DFT results

Au2Cu4Pt [No. 139]; r2SCAN; real permittivity ε′ at 633 nm: -9.7; imaginary relative permittivity (2nk) at 633 nm: 15
Sr4Pd2In3 [C2/m]; r2SCAN; real permittivity ε′ at 633 nm: -9.5; imaginary relative permittivity (2nk) at 633 nm: 11
BaPtSb2 [Cmcm]; r2SCAN+rVV10; real permittivity ε′ at 633 nm: 1.2; imaginary relative permittivity (2nk) at 633 nm: 15
AuBaSb [No. 194]; r2SCAN+rVV10; real permittivity ε′ at 633 nm: 16; imaginary relative permittivity (2nk) at 633 nm: 24